monoclinic hafnia, lutetium-niobium pair (Lu_Hf–Nb_Hf), charge -1, spin 1/2, about C1 symmetry, nucleus: Nb with 7 O at 2.00 to 2.27 Å, part of the defect and with the most spin; PBEsol on HSE06 geometries; spin-up minus spin-down electron count in the atom's Voronoi cell: 0.678 electrons
4H-silicon carbide in P6_3mc, silver atom occupying a silicon lattice site, 4H polytype, charge -1, spin 1, on the hexagonal site of Si, about C3v symmetry, nucleus: Si with 4 C at 1.81 to 1.90 Å, 3.31 Å from the atom with the most spin, mean of 3 alike; DD-PBE0 on HSE06 geometries; spin-up minus spin-down electron count in the atom's Voronoi cell: 0.006 electrons